DFT results

Task: estimate the PBEsol result for Ti$_2$PtAl$_3$ (P6$_3$/mmc, No. 194) (+2% isotropic strain within the (0001) plane).
Answer: strain normal to the (0001) plane -1.292 %

Task: estimate the r2SCAN result for HfNb$_2$Si$_2$C$_5$ (R3m, No. 160) (-1.5% isotropic strain within the (0001) plane).
Answer: strain normal to the (0001) plane 0.987 %

Q: What does r2SCAN+rVV10 give for BP (P63/mmc) (-1.5% biaxial strain in the (0001) plane)?
A: The strain normal to the (0001) plane is -0.073 %.

Task: estimate the r2SCAN result for Hf$_3$C$_2$Sb (P6$_3$/mmc, No. 194) (+1.5% isotropic strain within the (0001) plane).
Answer: strain normal to the (0001) plane -1.048 %

Task: estimate the HSE06 result for MgZn$_5$Se$_2$Te$_4$ (P3m1, No. 156) (-2.4% isotropic strain within the (0001) plane).
Answer: strain normal to the (0001) plane 1.453 %

Q: What does PBEsol give for U3RuRh2Sn3 (P-6) (+1% biaxial strain in the (0001) plane)?
A: The strain normal to the (0001) plane is -1.177 %.

Q: What does HSE06 give for Be$_4$Zn$_2$Se$_5$Te (P3m1, No. 156) (+0.5% isotropic strain within the (0001) plane)?
A: The strain normal to the (0001) plane is -0.201 %.

Q: What does r2SCAN+D3(BJ) give for HfZrSe$_2$Te$_2$ (P$\bar{3}$m1, No. 164) (+1% isotropic strain within the (0001) plane)?
A: The strain normal to the (0001) plane is -0.546 %.

Task: estimate the r2SCAN result for Ba$_5$Ga$_5$Sn (P$\bar{6}$m2, No. 187) (+2.4% isotropic strain within the (0001) plane).
Answer: strain normal to the (0001) plane -1.450 %

Task: estimate the r2SCAN result for Ti2SiMoC4 (P3m1) (-2% biaxial strain in the (0001) plane).
Answer: strain normal to the (0001) plane 1.562 %

Q: What does r2SCAN give for rhodplumsite (Rh$_3$Pb$_2$S$_2$) (+0.8% isotropic strain within the (0001) plane)?
A: The strain normal to the (0001) plane is -0.712 %.

Task: estimate the r2SCAN result for TaMoCN (P3m1, No. 156) (+0.5% isotropic strain within the (0001) plane).
Answer: strain normal to the (0001) plane -0.228 %

Task: estimate the HSE06 result for InAl5P2As4 (P3m1) (-0.5% biaxial strain in the (0001) plane).
Answer: strain normal to the (0001) plane 0.249 %

Task: estimate the r2SCAN+rVV10 result for SiSb4Te7 (P-3m1) (-1.2% biaxial strain in the (0001) plane).
Answer: strain normal to the (0001) plane 1.267 %

Task: estimate the r2SCAN result for Mg$_2$MoInO$_6$ (R3, No. 146) (+1% isotropic strain within the (0001) plane).
Answer: strain normal to the (0001) plane -0.803 %

Q: What does HSE06+D3 give for As2S2Se (R-3m) (+0.75% biaxial strain in the (0001) plane)?
A: The strain normal to the (0001) plane is -0.619 %.